First-principles data

According to DFT (LDA), ordered GaSe0.625S0.375 (space group No. 8) has a theoretical max. energy gap near EF of 0.811 eV and a theoretical energy gap between occupied and unoccupied states of 0.811 eV.
According to DFT (PBE), a (11-20)-oriented surface of InBNP (space group No. 156) (8.4 Å thick) has a theoretical Eg (direct) of 0.480 eV.
According to RPBE, a sheet of HfSeTe has a vacuum work function of 4.60 eV.
At the SCAN level, substitutional lead on the lithium site in RbLiO (space group No. 194) (on 1 of 8 sublattice sites) shows a largest local spin magnetic moment μ_spin of 0.426 μB.
At the r2SCAN+rVV10 level, a (100)-oriented surface of Cu3Ti-type Cu3Sn (8.5 Å thick) shows a theoretical electronic band gap of 0.00 eV. Measurements on bulk Cu3Sn (phase not stated) find a band gap of 0 eV (a metal, no gap).
According to vdW-DF, a neutral vacancy on the titanium sublattice in TiC (space group No. 166) ((111) biaxial strain ε = +3%, 32-atom cell, C-rich limit) (remark: doubtful: it includes the strain energy of another functional's geometry) has a defect formation enthalpy ΔHf of 6.13 eV.
According to DFT (PBE), a neutral O interstitial in TiRuO4 (space group P-421m) (24-atom cell) has a DOS near EF (about ±0.4 eV) of 0.492 states/eV per atom.
According to DFT (PBE), a (100)-oriented surface of ordered Hf0.5Ti0.5Si (space group No. 31) (7.4 Å thick) has a DOS near EF (about ±0.2 eV) of 0.605 states/eV per atom.